Task: estimate the HSE result for titanium on the antimony site in rhombohedral antimony telluride.
Answer: shortest Ti–Te bond length, q = 0 2.86 Å and displacement of Ti from the lattice site in charge state 0 0.23 Å

Task: estimate the HSE result for a titanium interstitial defect in trigonal tellurium (P3_121) (remark: this charge state isn't settled).
Answer: shortest Ti–Te bond length, q = +2 2.81 Å, shortest Ti–Te bond length, q = +1 2.64 Å and shortest Ti–Te bond length, q = -1 2.65 Å